Calculated properties

We ran optB86b-vdW on Zn2Al2Au2Sc3 [Cm, no. 8] (remark: doubtful: it includes the strain energy of another functional's geometry) and found that its alloy formation enthalpy from the C2/m parent compounds Sc3Au2Zn4 and Sc3Au2Al4 is -6.096 meV atom⁻¹.